Computed values

formula & symmetry & system & functional & remark & net spin moment of the cell [μB] & largest spin moment on one atom [μB] \\
\hline
zinc-blende AlSb & - & point defect Hf(Al), 1/27 substitution & DFT (LDA) & doubtful & 0.004 & 0.002 \\
AlCuF6 & R-3 & neutral point defect V(Cu), periodic cell with 32 atoms & MS-PBEl & - & 9 & 1.201 \\